Calculated properties

At the PBE level, the (112̄0) face of SrCaBr₄ in R3̄m (thickness t = 7.8 Å) shows a surface formation energy of 0.21 J m-2.

At the r²SCAN level, the Bi_{Pb} defect in B1 PbTe (substitution level 1/16) shows a lattice parameter along the a axis of 6.532 Å, a doped-site bond distance d_avg, averaged over the 6 nearest neighbours of 3.217 Å and a volume change per atom of -0.241 %.

According to r²SCAN+D3(BJ), the S_{Se} defect (site 1 of 3) in NbMoSe₃Te in P3m1 (substitution level 1/12) (remark: doubtful: the cells may differ in a second way, such as a distortion that only some of them made, so their differences needn't come from the stated change) has a DOS near EF (about ±0.4 eV) of 0.405 states/eV per atom.

According to PBE+D3(BJ), a sheet of BiSbTe3 in C2/m (1 layer) has an average electron effective mass of 0.10 m_e.